Calculated properties

Task: estimate the PBE0-D3(BJ)/SMD//B3LYP-D4 with no outer waters result for the reaction [ZnI(H2O)5]⁺ + I⁻ ⇌ [ZnI2(H2O)2] + 3 H2O in aqueous solution (remark: the same calculation in ωB97M-V/SMD missed its lab check; the method's mean absolute error on like measurements is 10.0 log units).
Answer: log10 of the binding constant at 25 °C 8.4

Task: estimate the r²SCAN-D4/SMD//B3LYP-D4 with 12 explicit outer waters result for the aqueous equilibrium [Co(C5H7O2)(H2O)4]⁺ + C5H7O2⁻ ⇌ [Co(C5H7O2)2(H2O)2] + 2 H2O (ligand, in any protonation state: acetylacetonate) (remark: the same calculation in ωB97M-V/SMD missed its lab check; the method's mean absolute error on like measurements is 2.9 log units).
Answer: log10 of the binding constant at 25 °C 9.4